DFT results

ordered W0.75Mo0.25S2 (Pm, no. 6) by r2SCAN+D3(BJ) → lattice constant a 7.177 Å, lattice constant b 3.171 Å, lattice constant c 9.579 Å, density 6.980 g/cm³, mean distance to the nearest neighbour 2.402 Å, β of the conventional cell 99.43 °